First-principles data

KBa4Bi3O [I4/mcm] was studied in r2SCAN+rVV10, where its density equals 6.06 g/cm³, its energy above competing phases equals -35 meV/atom and its cohesive energy equals 3.75 eV/atom.